## trisilylamine adsorbed on hydroxylated bixbyite In2O3(111), with 3.4 bridging OH per nm², coverage 0.56 per nm², intact
r2SCAN+rVV10 results
remark: at best metastable, as a reacted form is lower in r2SCAN+rVV10; a bond of the surface opens
shortest adsorbate–surface N–In distance: 2.36 angstrom
shortest adsorbate–surface H–In distance: 1.94 angstrom
shortest adsorbate–surface Si–O distance: 1.72 angstrom
largest-magnitude change in Si-H bond length on adsorption (signed): 0.191 angstrom
largest-magnitude change in Si-N bond length on adsorption (signed): 0.096 angstrom